Formula; Symmetry; Case; Method; Remark; Result
wurtzite AlN; P63mc; Y on Al's site next to a vacancy of Al, in its lowest form at each charge; r2SCAN; not checked against measurements; "relaxation volume for q = -3, EF at the VBM 17.0 Å3; relaxation volume in charge state -3 with the Fermi level at the conduction band minimum -3.3 Å3; gradient of formation energy against tensile biaxial strain, (001) plane, charge -3, p-type limit (EF at VBM) -891 meV/%; rate of change of the formation energy with uniaxial-stress tensile strain along [100], q = -3, Fermi energy at the valence band edge, lowest value over orientations -334 meV/%; formation energy change per unit tensile strain under [100] uniaxial stress, highest value over orientations, q = -3, EF at the valence band maximum -310 meV/%"
F-precovered Ir(111) (13.6 F per nm²) with adsorbed NH2NH; -; lateral cell area: 1.03 nm²; RPBE//rev-vdW-DF2; the same calculation in rev-vdW-DF2 missed its lab check on clean surfaces; "formation energy ΔEf with respect to gaseous NH3 and H2 0.25 eV; weakening of adsorption relative to the clean surface (positive if weaker) -1.16 eV"
glassy InGaZnO4; -; "O atom (bonded to 1 Ga and 3 Zn; 3.92 Å from the defect) at interstitial H (charge -1; as H on metal; nearest metals Zn at 1.7 Å, Zn at 1.8 Å, Ga at 3.0 Å, Ga at 3.0 Å and Zn at 3.2 Å)"; HSE06 on r2SCAN geometries; "such values missed their lab check; a learned potential made the glass; usually not the lowest form at this charge"; ¹⁷O NMR quadrupolar coupling parameter C_Q 3.19 MHz
interstitial O in a non-crystalline In-Ga-Zn mixed oxide (In:Ga:Zn = 5:1:3 by moles of metal); -; site forming a peroxide in charge state 0, one O bonded to Zn (2.03 Å) and two In (2.18 and 2.65 Å), the other to two In (2.10 and 2.16 Å); DD-PBE0; "a learned potential made the glass; not checked against measurements, and a related check on crystals missed; a single hole may be bound too weakly; one site in one model"; effective electron correlation energy (U) -0.45 eV
gas-phase reaction MoF5I → MoF5 + I; -; -; ωB97M-V//PBE0-D3(BJ); unsure, as CCSD(T) disagrees; "bond dissociation enthalpy at 298 K 19.9 kJ/mol; reaction Gibbs free energy at 298 K and 1 bar -24 kJ/mol; reaction Gibbs free energy at 500 K and 1 bar -55 kJ/mol; reaction Gibbs free energy at 700 K and 1 bar -84 kJ/mol"
indium gallium oxide (amorphous, 1 In per 1 Ga); -; "O atom (bonded to 1 In and 3 Ga; 2.93 Å from the defect) at an O vacancy holding one H (charge -1; as H on metal; the missing O was bonded to 1 In and 2 Ga; nearest metals In at 1.5 Å, Ga at 1.7 Å, Ga at 2.7 Å, Ga at 3.5 Å and In at 3.7 Å)"; LAK on r2SCAN geometries; "such values missed their lab check; a learned potential made the glass; metals trap two of the electrons, and in HSE06 such forms are almost never as stable as charge +1"; ¹⁷O NMR quadrupolar coupling parameter C_Q 2.21 MHz
O2 adsorbed on the Ru(0001) surface precovered with 2.0 × 10^14 CH2CHCHCH2/cm²; -; lateral cell area: 1.02 nm²; rev-vdW-DF2; an adsorbed state may be short-lived; "shortest O–Ru bond length between adsorbate and surface 1.97 Å; intramolecular O–O bond length of the adsorbed species 1.44 Å"
structural model 2 of SiO2 on (001)-oriented Si; -; "O atom (bonded to 2 Si at 1.64 to 1.65 Å with an angle of 163°; 3.8 Å from the defect's centre; 2.4 Å into the amorphous SiO2 from the interface) at interstitial H (charge +1; 5.4 Å into the amorphous SiO2 from the interface) in a stack"; HSE06 ΔSCF; "atoms' shifts narrowly missed their lab check; one small model of the interface"; O 1s binding energy shift with respect to the same atom without the defect 0.63 eV